Computed values

4H-carborundum, Na_i diffusion, path: the lowest for long-range travel within one plane, charge +1 / HSE06 hybrid DFT (remark: not checked against measurements) / lowest principal value of the saddle's elastic dipole less the ground state's orientation average (positive if it expands the crystal): -5.1 eV / middle principal value of the saddle's elastic dipole less the ground state's orientation average (positive if it expands the crystal): -2.3 eV / highest principal value of the saddle's elastic dipole less the ground state's orientation average (positive if it expands the crystal): 21.7 eV
monoclinic HfO2 in P21/c, Be migration by the interstitial mechanism, path: the lowest for long-range travel along one line, charge +2 / r2SCAN meta-GGA (remark: a rival form or path lies close; not checked against measurements) / lowest principal value of the saddle's elastic dipole less the ground state's orientation average (positive if it expands the crystal): -5.3 eV / middle principal value of the saddle's elastic dipole less the ground state's orientation average (positive if it expands the crystal): 3.4 eV / highest principal value of the saddle's elastic dipole less the ground state's orientation average (positive if it expands the crystal): 9.9 eV